DFT results

an S vacancy with added F near the interface of amorphous HfO2 on monolayer WS2, 1.5 Å into the monolayer WS2 from interface 1
functional: HSE06+D3(BJ)
remark: one site in one model; one charge is only metastable; includes a wider rearrangement of the stack; its depth differs with its charge; this method missed its lab check
trap level Et(-2/-3) measured from EV of the WS₂ monolayer: 2.15 eV